Computed values

The hydrogen–aluminum complex (H_i–Al_Hf) in baddeleyite-type hafnium dioxide (net magnetization 1 μB (q = +1), 0 μB (q = 0)) was studied in HSE06 (remark: the same atoms are lower as another defect; the host also self-traps holes; such energies were too low in their lab check), where its vertical photoionization energy (hole release from charge +1) equals 1.75 eV.